crystal & space group & case & measured & method & CBM depth below vacuum [eV] \\
\hline
Na$_{3}$PS$_{4}$(001) slab & No. 217 & 13.8 Å film & - & PBEsol & 3.34 \\
YSc2InN4 & I4/mmm & (100) surface, 7.0 Å film & - & HSEsol & 2.25 \\
BaAg$_{2}$SnS$_{4}$(001) slab & No. 23 & 8.3 Å film & - & PBE & 4.00 \\
CdHgZnSe$_{3}$(11$\bar{2}$0) slab & No. 156 & 8.6 Å film & - & PBE & 4.51 \\
MgCdSe2 & P3m1 & (11-20) surface, 6.5 Å film & - & PBE & 3.80 \\
Pb$_{2}$TeS(110) slab & No. 123 & 12.6 Å film & - & r2SCAN & 3.78 \\
Ta$_{2}$O$_{5}$(010) slab & No. 59 & 19.5 Å film & Ta2O5 (phase not stated): electron affinity 3.3 eV & PBEsol & 4.71 \\
CdTe(110) slab & - & 9.1 Å film & CdTe (zinc blende, F-43m): electron affinity 4.28 eV (300 K) & PBEsol & 3.77 \\
ScInN$_{2}$(001) slab & No. 141 & 6.8 Å film & - & LDA & 4.01 \\
Zn2SSe & R3m & (11-20) surface, 7.8 Å film & - & LDA & 3.68 \\
orthorhombic BaCl2 & Pnma & (001) surface, 9.4 Å film & - & PBEsol & 1.58 \\
InAl$_{2}$NP$_{2}$(11$\bar{2}$0) slab & No. 156 & 7.5 Å film & - & PBEsol+D3(BJ) & 4.19 \\